Computed values

Crystal; System; Method; Result
gas-phase Ru(C₆H₆) + NH₃ → RuH(C₆H₆)(NH₂) oxidative addition transition state; triplet channel; ωB97X-D3(BJ); "magnitude of the imaginary vibrational frequency 1200 cm-1; sum of Hirshfeld charges on the atoms of the first reactant 0.08 e; total spin population on the atoms of the first reactant 1.58"
BBr₃ + SiCl₃ → BBr₂ + SiBrCl₃ TS (abstraction, gas phase); doublet PES; ωB97X-D3(BJ); "magnitude of the imaginary vibrational frequency 150 cm-1; length of the extra boron-silicon bond connecting the two reaction partners 2.59 Å; B-Si Mayer bond order (extra bond between the reactants) 0.30; sum of Hirshfeld charges on the atoms of the first reactant -0.01 e; total spin population on the atoms of the first reactant 0.78"
transition state of the gas-phase oxidative addition Ru(C2H5)Cp(CO) + CH4 → RuH(C2H5)(CH3)Cp(CO); step 2 of 2 on the singlet surface; ωB97X-D3(BJ); "magnitude of the imaginary vibrational frequency 696 cm-1; sum of Hirshfeld charges on the atoms of the first reactant 0.08 e"
transition state of the gas-phase ligand exchange Pt(CH3)3Cp + SiH2Cl2 → Pt(CH3)2CpCl + SiH2ClCH3; singlet reaction channel; ωB97X-D3(BJ); "magnitude of the imaginary vibrational frequency 110 cm-1; sum of Hirshfeld charges on the atoms of the first reactant 0.58 e"